non-crystalline Al₂O₃ with 7.2 surface OH groups per square nanometer, reaction [C4H9O3P]H* + Ru(EtCp)2 → [C4H9O3P]Ru(EtCp)* + EtCpH (Ru(EtCp)2 = bis(ethylcyclopentadienyl)ruthenium) at a full inhibitor layer of butylphosphonic acid (bound by BuPO3H2 + OH* → PC4H10O3* + H2O; 5.4 per nm²), less one molecule per cell,, slab cell with a surface area of 1.11 nm² by optB88-vdW//r²SCAN+rVV10 (remark: not checked against measurements; one patch of a glass that a learned potential made; the reference layer relaxed to a lower form; the slab has a lower form) → transition-state energy (relative to the separated reactants) 1.13 eV, activation barrier (from the adsorbed state) 2.26 eV, reaction energy (from the separated reactants to the adsorbed products) 0.34 eV, reaction energy (from the separated reactants to the separated products) 1.15 eV
clean tungsten (110) surface, reaction [C2H5O]* + Ru(tmm)(CO)3 → [C2H5O]Ru(tmm)(CO)2* + CO (Ru(tmm)(CO)3 = tricarbonyl(trimethylenemethane)ruthenium) at a full inhibitor layer of ethanol (bound by EtOH → C2H5O* + ½ H2; 6.7 per nm²), slab cell with a surface area of 1.48 nm² by rev-vdW-DF2//r²SCAN+rVV10 (remark: not checked against measurements; from a constrained structure, not a true saddle) → transition-state energy (relative to the separated reactants) 5.23 eV, activation barrier (from the adsorbed state) 5.57 eV
clean ruthenium (0001) surface, reaction RuO4 → RuO3* + O* at a full inhibitor layer of trimethoxy(propyl)silane (bound by Si(nPr)(OMe)3 → SiC6H15O3* + ½ H2; 1.9 per nm²), less one molecule per cell,, slab cell with a surface area of 1.57 nm² by r²SCAN+rVV10 (remark: not checked against measurements; an unconfirmed saddle) → transition-state energy (relative to the separated reactants) -5.77 eV, shift of the transition-state energy by the inhibitor (inhibited less uninhibited surface, each at its best site) -0.50 eV
clean molybdenum (110) surface, reaction MoO2Cl2 → MoOCl2* + O* at a full inhibitor layer of butanal (bound by butanal → C4H7O* + ½ H2; 5.9 per nm²), less one molecule per cell,, slab cell with a surface area of 1.54 nm² by r²SCAN+rVV10 (remark: not checked against measurements; a higher saddle may lie on the way; the inhibitors move aside, over an unknown barrier) → transition-state energy (relative to the separated reactants) -2.62 eV, shift of the transition-state energy by the inhibitor (inhibited less uninhibited surface, each at its best site) 2.55 eV
methylated amorphous SiO₂ as a model for SiOCH, with 2.8 Si–CH₃ nm⁻² and 1.4 OH nm⁻², reaction O-H* + RuCp2 → O-Ru(C5H5)* + CpH (RuCp2 = bis(cyclopentadienyl)ruthenium) at a full inhibitor layer of (dimethylamino)trimethylsilane (bound by SiMe3(NMe2) + H* → SiC3H9* + C2H7N; 0.7 per nm²), slab cell with a surface area of 1.45 nm² by optB88-vdW//r²SCAN+rVV10 (remark: not checked against measurements; one patch of a glass that a learned potential made; the slab may have a lower form) → transition-state energy (relative to the separated reactants) 1.56 eV, activation barrier (from the adsorbed state) 2.35 eV, shift of the transition-state energy by the inhibitor (inhibited less uninhibited surface, each at its best site) 0.51 eV, reaction energy (from the separated reactants to the adsorbed products) 0.72 eV, reaction energy (from the separated reactants to the separated products) 2.22 eV
amorphous TiO2 with 4.1 OH per nm², reaction O-H* + MoO2Cl2 → O-MoO2Cl* + HCl at a full inhibitor layer of aniline (bound by aniline + OH* → C6H6N* + H2O; 2.7 per nm²), less one molecule per cell,, 1.46 nm² cell by HSE06-D3(BJ)//r²SCAN+rVV10 (remark: not checked against measurements; one patch of a glass that a learned potential made) → transition-state energy (relative to the separated reactants) -0.65 eV, activation barrier (from the adsorbed state) 0.91 eV, shift of the transition-state energy by the inhibitor (inhibited less uninhibited surface, each at its best site) 0.42 eV, reaction energy (from the separated reactants to the adsorbed products) -1.27 eV, reaction energy (from the separated reactants to the separated products) -0.77 eV
pristine TiN(100), reaction Ru(chd)(CO)3 → C9H7O3Ru* + H* (by C-H scission, on the surface's metal atoms; Ru(chd)(CO)3 = tricarbonyl(1,3-cyclohexadiene)ruthenium) at a full inhibitor layer of acetic acid (bound by AcOH → C2H3O2* + ½ H2; 5.6 per nm²), slab cell with a surface area of 1.78 nm² by r²SCAN+rVV10 (remark: not checked against measurements; from a constrained structure, not a true saddle) → transition-state energy (relative to the separated reactants) 3.49 eV, shift of the transition-state energy by the inhibitor (inhibited less uninhibited surface, each at its best site) 3.84 eV
clean copper (111) surface, reaction [C2H5O]* + Hf(NMe2)4 → NMe2* + [C2H5O]Hf(NMe2)3 (Hf(NMe2)4 = tetrakis(dimethylamido)hafnium) at a full inhibitor layer of ethanol (bound by EtOH → C2H5O* + ½ H2; 4.7 per nm²), less one molecule per cell,, slab cell with a surface area of 1.48 nm² by r²SCAN+rVV10 (remark: not checked against measurements; from a constrained structure, not a true saddle; the top may be a constrained point on the way into the layer) → transition-state energy (relative to the separated reactants) -0.36 eV, activation barrier (from the adsorbed state) 0.63 eV
hydrogenated amorphous SiCN with 39 atomic percent hydrogen (simulated as Si₃₆N₂₂C₂₈H₅₄), reaction Si-CH3 + CH3OH → Si-OCH3 + CH4 of one molecule with one Si-CH3 bond, lowest located in a site search for this bond type by r²SCAN on r²SCAN+rVV10 geometries (remark: barely checked against measurements; the glass is a bond-switching model; probably about 0.2 eV too low, to judge by coupled cluster on molecules) → transition-state energy (relative to the free gas and the empty glass) 1.58 eV
clean cobalt (0001) surface, reaction [C6H17N2Si]* + Hf(NMe2)4 → NMe2* + [C6H17N2Si]Hf(NMe2)3* (Hf(NMe2)4 = tetrakis(dimethylamido)hafnium) at a full inhibitor layer of bis(dimethylamino)dimethylsilane (bound by SiMe2(NMe2)2 → SiC6H17N2* + ½ H2; 0.7 per nm²), slab cell with a surface area of 1.47 nm² by optB88-vdW//r²SCAN+rVV10 (remark: not checked against measurements; from a constrained structure, not a true saddle) → transition-state energy (relative to the separated reactants) 0.80 eV, activation barrier (from the adsorbed state) 2.71 eV
β-Si3N4(0001) with 6.0 OH and 6.0 NH per nm², reaction N-H* + HfI4 → N-HfI3* + HI, 1.50 nm² cell by HSE06-D3(BJ)//r²SCAN+rVV10 (remark: r2SCAN+rVV10 missed its lab check on barriers; other bonds change too; the saddle may be that of another motion; the slab has a lower form) → transition-state energy (relative to the separated reactants) 0.56 eV
non-crystalline HfO₂ with 6.7 surface OH groups per square nanometer, reaction O-H* + Hf(MeCp)2Me2 → O-Hf(MeCp)2Me* + CH4 (Hf(MeCp)2Me2 = dimethylbis(methylcyclopentadienyl)hafnium) at a full inhibitor layer of (dimethylamino)trimethylsilane (bound by SiMe3(NMe2) + H* → SiC3H9* + C2H7N; 2.5 per nm²), less one molecule per cell,, slab cell with a surface area of 1.19 nm² by HSE06-D3(BJ)//r²SCAN+rVV10 (remark: not checked against measurements; one patch of a glass that a learned potential made) → transition-state energy (relative to the separated reactants) 0.23 eV, activation barrier (from the adsorbed state) 1.52 eV, shift of the transition-state energy by the inhibitor (inhibited less uninhibited surface, each at its best site) 0.85 eV
amorphous Si₄₀O₄₀N₁₈C₁₀H₁₄ cell representing SiOCN with 11 at.% H, reaction Si-O + NH3 → Si-NH2 + H-O of one molecule with one Si-O bond, representative scissile bond of 1.64 Å, attacked Si center 4-fold coordinated by O, departing O 2-fold by Si with a bond angle of 114° by r²SCAN on r²SCAN+rVV10 geometries (remark: barely checked against measurements; the glass is a bond-switching model; probably about 0.2 eV too low, to judge by coupled cluster on molecules; the search may have missed a lower form) → transition-state energy (relative to the free gas and the empty glass) 2.15 eV, activation barrier (from the molecule's lowest state beside the bond) 2.26 eV
organosilicate glass (SiCOH) with 25% of its bridges as Si-CH₂-Si (Si₃₂C₁₆O₄₈H₃₂ model), reaction Si-C + NH3 → Si-NH2 + H-C of one molecule with one Si-C bond, lowest located in a site search for this bond type by r²SCAN on r²SCAN+rVV10 geometries (remark: barely checked against measurements; the glass is a bond-switching model; probably about 0.2 eV too low, to judge by coupled cluster on molecules) → transition-state energy (relative to the free gas and the empty glass) 1.77 eV
clean β-Ga₂O₃(010) surface, ligand transfer O* + NbF5 → O-NbF4* + F*, which hands F to a top Ga atom (originally bonded to 3 O), A = 1.37 nm² per surface cell by rev-vdW-DF2//r²SCAN+rVV10 (remark: not checked against measurements; a higher saddle may lie on the way; the saddle may be that of another motion; the surface is metastable, as it has a lower form) → transition-state energy (relative to the separated reactants) -2.72 eV, reverse barrier 1.00 eV
native copper oxide modeled as Cu₂O(100) with 5.6 bridging OH nm⁻², reaction O-[C6H11]* + Hf(NMe2)4 → O-Hf(NMe2)3* + [C6H11]NMe2 (Hf(NMe2)4 = tetrakis(dimethylamido)hafnium) at a full inhibitor layer of 3-hexyne (bound by hexyne + H* → C6H11*; 2.8 per nm²), slab cell with a surface area of 1.43 nm² by rev-vdW-DF2//r²SCAN+rVV10 (remark: not checked against measurements; a higher saddle may lie on the way; from a constrained structure, not a true saddle) → transition-state energy (relative to the separated reactants) 2.95 eV, activation barrier (from the adsorbed state) 3.44 eV